Task: estimate the r2SCAN result for Rb5Ni2O4 (space group P-1).
Answer: saturation magnetisation μ_0M_s 0.14 T

Q: What does r2SCAN give for CoPd6Cu (space group P4/mmm)?
A: The width of the photon-energy range with hyperbolic dispersion is 0.00 eV and the average interband dielectric loss factor ε″ over the 800–2500 nm band is 44.

Task: estimate the r2SCAN result for triclinic ordered Mg0.8Zn0.2In (space group P-1, no. 2).
Answer: average Mg Bader charge 1.43 e, average Zn Bader charge -0.65 e and average In Bader charge -1.02 e

Q: What does r2SCAN give for Ru5Rh4 (space group I4/mmm)?
A: The ε′(633 nm) is -33 and the absorptive part ε_2 of the complex permittivity for 633 nm light is 42.

Task: estimate the r²SCAN+rVV10 result for monoclinic Hf3In2Se6 (space group C2/m, no. 12).
Answer: enthalpy of formation -1.16 eV/atom

Task: estimate the r2SCAN result for orthorhombic Ti8BiO7 (space group Cmmm, no. 65).
Answer: stiffness matrix element C44 79.6 GPa, stiffness matrix element C55 104 GPa and stiffness matrix element C66 71.1 GPa

Task: estimate the r2SCAN result for monoclinic ZnCuP2O7 (space group C2, no. 5).
Answer: CBM effective mass 10.00 mₑ

Q: What does r2SCAN give for monoclinic PtPd3Sb (space group C2/m, no. 12)?
A: The Pd 4d partial density of states at the Fermi level per eV per Pd atom is 0.36, the Pt 5d partial density of states at the Fermi level per eV per Pt atom is 0.46, the Sb 5s partial density of states at the Fermi level per eV per Sb atom is 0.087 and the Sb 5p partial density of states at the Fermi level per eV per Sb atom is 0.39.

Task: estimate the r2SCAN result for monoclinic Sc6Si2AsSe3 (space group C2/m, no. 12).
Answer: L* value 69, a* (CIELAB colour) 3, b* coordinate in CIELAB colour space 4 and chroma in the CIE L*a*b* colour space 6

Q: What does r2SCAN give for tetragonal CuFeTa4 (space group P4/mcc, no. 124)?
A: The abs(m_spin) on Fe (SOC) is 1.55 μ_B.

Q: What does r2SCAN give for trigonal IrLiRb2H6 (space group P-3m1, no. 164)?
A: The energy spacing of the two uppermost valence bands is 0.00 eV.

Task: estimate the r2SCAN result for monoclinic Cu2La5 (space group C2/c, no. 15).
Answer: g(E_F) 1.03 per eV per atom